Simulation summary

- a bilayer of WSSe (S-W-Se from the bottom) on WSSe (Se-W-S from the bottom) sliding from AbA BcB to AbA CaC stacking, at +2% biaxial strain, sites lettered from the bottom, anions in capitals: rev-vdW-DF2 (remark: not checked against measurements; sensitive to the choice of valence shells) interlayer binding energy 22.13 meV/Å², sliding barrier 17.96 meV per unit cell, sliding barrier per area 1.906 meV/Å², peak interlayer shear stress 507 MPa
- bixbyite-structure Y₂O₃(111) fluorinated to 3.1 F per nm², reaction Y(NMe2)2* + F* + Ga(NMe2)3(g) → Y(NMe2)3* + GaF(NMe2)2(g) at a top Y atom (originally bonded to 3 O and 3 F), 1.94 nm² cell: HSE06-D3(BJ)//r2SCAN+rVV10 (remark: not checked against measurements; a state may be metastable) reaction energy of the ligand's uptake 1.58 eV
- wurtzite AlN in P63mc, Y on Al's site next to interstitial N, charge +1, spin 1, about C1 symmetry, nucleus: N with 1 N at 1.25 Å, 2 Al at 1.81 to 2.30 Å and 1 Y at 2.31 Å, part of the defect and with the most spin: DD-PBE0 on HSE06 geometries isotropic ¹⁴N hyperfine coupling a 14.8 MHz, axial ¹⁴N hyperfine coupling b (A∥ = a + 2b) -13.1 MHz, quadrupole coupling eQVzz/h of ¹⁴N -0.65 MHz, net spin on the atom (in its Voronoi cell) 0.938 electrons
- bare Pt(111), surface Pt atom (bonded to H and 9 Pt; level with the adsorbate-free surface's top heavy atom; one of 3 alike) beside the adsorbed product of the step Pt(MeCp)Me3 → C9H15Pt* + H* (Pt(MeCp)Me3 dissociates at a C-H bond of the ring's methyl), coverage 0.94 per nm²: RPBE ΔSCF on r2SCAN+rVV10 geometries (remark: its lab check passed, but had no case like this; the program warned about the relaxation's electronic state; the product may have lower forms) core-level Pt 4f7/2 binding energy (from the Fermi level, calibrated to one measured line) 70.87 eV, core-level Pt 4f7/2 binding-energy shift (relative to the substrate's own line) -0.20 eV
- alpha-aluminum(III) oxide, defect pair of an O self-interstitial and Hf at the Al position, charge 0, spin 1/2, about C1 symmetry, nucleus: O with 2 O at 1.88 to 2.12 Å, 2 Al at 1.89 to 1.91 Å and 1 Hf at 2.08 Å, part of the defect, 1.88 Å from the atom with the most spin: HSE06 (remark: this charge is never the stable one) isotropic ¹⁷O hyperfine coupling a -115 MHz, axial ¹⁷O hyperfine coupling b (A∥ = a + 2b) -69.5 MHz, quadrupole coupling eQVzz/h of ¹⁷O -6.10 MHz, field-gradient asymmetry η 0.49, net spin on the atom (in its Voronoi cell) 0.400 electrons, net s spin on the atom (in its PAW sphere) 0.016 electrons
- hexagonal molybdenum monocarbide in #187, Sn diffusion via vacancies, on C's site, paired with a vacancy of C: r²SCAN (remark: this method missed its lab check; an upper bound) activation energy of diffusion at a fixed vacancy concentration 2.63 eV
- tetragonal (P42/nmc) ZrO₂ co-doped with 6.25 at.% Sc and 3.12 at.% W (cation basis), stress-free, one quasi-random Zr29Sc2WO64 cell: HSE06 (remark: not checked against measurements) theoretical band gap (counting any defect levels) 4.68 eV
- amorphous In-Zn oxide (In:Zn = 1:1), O atom (bonded to 1 In and 2 Zn; 3.42 Å from the defect) at interstitial H (charge +1; as a hydroxyl; nearest metals In at 2.6 Å, In at 2.6 Å, In at 2.8 Å, Zn at 2.9 Å and Zn at 3.1 Å): HSE06 on r2SCAN geometries (remark: such values missed their lab check; a learned potential made the glass) quadrupole coupling C_Q of ¹⁷O 5.03 MHz